r2SCAN+SOC gives a (110)-oriented Zr3Se4 surface [C2/m, #12] (d_slab = 10.4 Å) (remark: doubtful: it includes the strain energy of another functional's geometry) a surface energy of 0.78 J/m2.
r2SCAN predicts that the (010) surface of Ga3Al3Sb2PAs3 [Cm] (12.3 Å film) has a surface energy of 0.67 J/m2.
r2SCAN gives a (101)-oriented IrHf4As surface [P4/mcc, #124] (d_slab = 4.2 Å) a surface energy of 1.79 J/m2.
LDA gives a (110)-oriented Ca2Ge3O8 surface [C2/m, #12] (d_slab = 10.3 Å) (remark: doubtful: it includes the strain energy of another functional's geometry) a surface energy of 1.33 J/m2.
r2SCAN gives a (001)-oriented Ru6V5Mg surface [Immm, #71] (d_slab = 12.6 Å) a surface energy of 2.82 J/m2.
PET-OMat-S (machine-learned potential) gives the (0001) surface of Ta3S4 [P63/m] (8.3 Å film) a surface energy of 1.00 J/m2.
BLYP gives a (010)-oriented BiPd2Ca2 surface [C2/c, #15] (d_slab = 11.3 Å) (remark: doubtful: it includes the strain energy of another functional's geometry) a surface energy of 0.43 J/m2.
PBEsol gives a (0001)-oriented Al2Zn2Pd3 surface [R-3m, #166] (d_slab = 6.8 Å) a surface energy of 1.30 J/m2.
PBEsol+D3(BJ) predicts that a (10-10)-oriented LiF2H surface [R-3m, #166] (d_slab = 4.3 Å) has a surface energy of 0.79 J/m2.
r2SCAN gives a (110)-oriented Zn3Cu2Ag surface [P4/mmm, #123] (d_slab = 8.0 Å) a surface energy of 1.32 J/m2.
r2SCAN gives a (010)-oriented CuV9 surface [Cmmm, #65] (d_slab = 7.9 Å) a surface energy of 2.51 J/m2.
PBEsol predicts that a (110)-oriented Ni4CoFe2 surface [I4/mmm, #139] (d_slab = 5.2 Å) has a surface energy of 2.75 J/m2.
optB86b-vdW predicts that a (10-11)-oriented Cu2Hf surface [P6/mmm, #191] (d_slab = 6.7 Å) (remark: doubtful: it includes the strain energy of another functional's geometry) has a surface energy of 1.94 J/m2.
optPBE-vdW predicts that a (110)-oriented FeTi3N surface [Cmcm, #63] (d_slab = 5.7 Å) (remark: doubtful: it includes the strain energy of another functional's geometry) has a surface energy of 2.32 J/m2.
HSE06 gives the (100) surface of In5As2Sb3 [Imm2] (9.0 Å film) (remark: doubtful: it includes the strain energy of another functional's geometry) a surface energy of 0.43 J/m2.
HSE06 predicts that a (10-10)-oriented SnCoF6 surface [R-3, #148] (d_slab = 7.6 Å) (remark: doubtful: it includes the strain energy of another functional's geometry) has a surface energy of 0.72 J/m2.
optB88-vdW predicts that the (010) surface of Sc3Hf2ZrN6 [C2/m] (9.5 Å film) (remark: doubtful: it includes the strain energy of another functional's geometry) has a surface energy of 3.31 J/m2.
r2SCAN+rVV10 predicts that a (11-20)-oriented CuSrBaGe surface [R3m, #160] (d_slab = 4.3 Å) has a surface energy of 0.67 J/m2.
mBEEF predicts that a (11-20)-oriented Sn2Pb2MgS5 surface [R3m, #160] (d_slab = 8.0 Å) (remark: doubtful: it includes the strain energy of another functional's geometry) has a surface energy of 0.06 J/m2.
MACE-MPA-0 (machine-learned potential) gives the (001) surface of SrPt4Ga2 [P42/mnm] (6.0 Å film) a surface energy of 1.31 J/m2.
MACE-MPA-0 (machine-learned potential) predicts that a (110)-oriented AgPdYMg surface [F-43m, #216] (d_slab = 7.2 Å) has a surface energy of 0.83 J/m2.
HSE06 predicts that a (110)-oriented Zn2Au3Ti surface [P4/mmm, #123] (d_slab = 4.3 Å) (remark: doubtful: it includes the strain energy of another functional's geometry) has a surface energy of 1.04 J/m2.
HSE06 predicts that a (10-10)-oriented Sn6CuAu3Pd2 surface [P-3m1, #164] (d_slab = 3.6 Å) (remark: doubtful: it includes the strain energy of another functional's geometry) has a surface energy of 0.68 J/m2.
LDA predicts that a (11-20)-oriented ScY3C2Se2 surface [P3m1, #156] (d_slab = 3.7 Å) (remark: doubtful: it includes the strain energy of another functional's geometry) has a surface energy of 1.21 J/m2.